Calculated properties

orthorhombic ScPtGa [Pnma]
functional: r2SCAN meta-GGA
calculated band gap: 0.00 eV